Compound; Symmetry; System; Theory; Remark; Surface energy [J/m2]
La3Si2C2; I4/mmm; (100) surface, 7.6 Å film; DFT (r2SCAN); -; 1.19
AlGaAu2Ba; P4/nmm, #129; (100) facet, 4.6 Å slab; r2SCAN+SOC; doubtful: it includes the strain energy of another functional's geometry; 0.75